La4Rh3Si in Pmm2
functional: DFT (r2SCAN)
enthalpy of formation: -0.78 eV/atom

Ru2Th2Tl in Cmmm
functional: DFT (r2SCAN)
calculated band gap Eg: 0.00 eV

Ag2Cs2Te4U in C2/m
functional: r2SCAN+rVV10
b-axis hole effective mass: 0.34 m₀
hole effective mass at 8° from the a axis: 1.6 m₀
hole effective mass mh* at 8° from the (001) normal: 8.9 m₀

GeNbRh in Pnma
functional: DFT (r2SCAN)
average QTAIM charge of Nb: 1.23 e
average QTAIM charge of Rh: -0.81 e
average QTAIM charge of Ge: -0.42 e

Mo3Rh4 in Immm
functional: DFT (r2SCAN)
ε2 at 3 eV excluding the intraband (Drude) term: 30
ε2 at 5 eV excluding the intraband (Drude) term: 8.9

CHfTa in Pnma
functional: DFT (r2SCAN)
enthalpy of formation: -0.68 eV/atom

laurionite-type HIOSr
functional: DFT (r2SCAN)
compression modulus: 26 GPa

Ta2V11 in R-3m
functional: DFT (r2SCAN)
enthalpy of formation: 0.00 eV/atom

ikunolite (Bi4S3)
functional: r2SCAN+rVV10
shear modulus: 16.2 GPa
Young's modulus E: 42.3 GPa
Poisson ratio (ν): 0.31
ρ_calc: 7.76 g/cm³
bulk modulus: 30.8 GPa
A^U: 3.2
lab value: density = 7.97 g/cm³ (ikunolite, natural mineral, about 8% of S replaced by Se, X-ray cell)

AlGe3La3 in Imm2
functional: DFT (r2SCAN)
elastic stiffness C11: 127 GPa
elastic stiffness C12: 56.5 GPa
elastic stiffness C13: 29.7 GPa
elastic stiffness C22: 95.9 GPa
elastic stiffness C23: 40.6 GPa
elastic stiffness C33: 142 GPa

CaMg13 in Fm-3c
functional: DFT (r2SCAN)
mean Bader atomic volume of calcium: 20.9 Å3
mean Bader atomic volume of magnesium: 22.0 Å3

C6H16BrN in P21
functional: r2SCAN+rVV10
C 2p PDOS per atom integrated over occupied states: 3.1
VBM-referenced center of mass of the occupied C 2p partial DOS: -4.26 eV
H 1s PDOS per atom integrated over occupied states: 0.6
VBM-referenced center of mass of the occupied H 1s partial DOS: -4.53 eV
N 2p PDOS per atom integrated over occupied states: 3.6
VBM-referenced center of mass of the occupied N 2p partial DOS: -7.03 eV